Calculated properties

RuW7S16 in Amm2; HSE06+D3; net magnetic moment μ: 0.0 Bohr magnetons per atom
Ga3AlN4 in Pm; LDA; net magnetic moment μ: 0.0 Bohr magnetons per atom
Heusler Ru2MnGa in Fm-3m; r²SCAN; net magnetic moment μ: 0.0 Bohr magnetons per atom
RuSb3 in Im-3; r²SCAN (remark: the magnetic order is undecided); net magnetic moment μ: 0.0 Bohr magnetons per atom
KAu2Cd4 in P42/mnm; PBEsol; net magnetic moment μ: 0.0 Bohr magnetons per atom
ReCd7In16Ge8As32 in I-42m; r2SCAN+rVV10; net magnetic moment μ: 0.0 Bohr magnetons per atom
MgHgS2 in I-42d; HSE06; net magnetic moment μ: 0.0 Bohr magnetons per atom
LaCu4Al6 in P-6m2; r²SCAN; net magnetic moment μ: 0.0 Bohr magnetons per atom
Ca6HfO8 in Fm-3m; HSE06; net magnetic moment μ: 0.0 Bohr magnetons per atom
Mo32SeS63 in P3m1; r2SCAN+rVV10; net magnetic moment μ: 0.0 Bohr magnetons per atom
Mn2CoB2 in Cmmm; r2SCAN+rVV10; net magnetic moment μ: 1.4 Bohr magnetons per atom
TlTmS2 in R-3m; r2SCAN+rVV10 (remark: 4f moments left out); net magnetic moment μ: 0.0 Bohr magnetons per atom
Y16Al15CrO48 in P-1; r2SCAN0 (remark: the magnetic order is undecided); net magnetic moment μ: 0.0 Bohr magnetons per atom
orthorhombic Y2TiO5 in Pnma; PBE0; net magnetic moment μ: 0.0 Bohr magnetons per atom
CuAlSeS in I212121; r2SCAN+rVV10; net magnetic moment μ: 0.0 Bohr magnetons per atom
Ti5GeSi2 in I4/mcm; r²SCAN; net magnetic moment μ: 0.0 Bohr magnetons per atom
Ba2Ti11O24 in P1; HSE06; net magnetic moment μ: 0.0 Bohr magnetons per atom
ThAsS in P4/nmm; r²SCAN; net magnetic moment μ: 0.0 Bohr magnetons per atom
Mn3CrSe6 in R-3; r²SCAN; net magnetic moment μ: 1.5 Bohr magnetons per atom
TiZn4 in Imma; PBEsol; net magnetic moment μ: 0.0 Bohr magnetons per atom
Y3Zr4N8 in C2/m; r²SCAN; net magnetic moment μ: 0.0 Bohr magnetons per atom
VSbO4 (vanadium antimonate) in I41md; r²SCAN; net magnetic moment μ: 0.3 Bohr magnetons per atom
Rh2ZrGa in I4/mmm; r²SCAN; net magnetic moment μ: 0.0 Bohr magnetons per atom
Sr2HfS4 in Pbam; HSE06; net magnetic moment μ: 0.0 Bohr magnetons per atom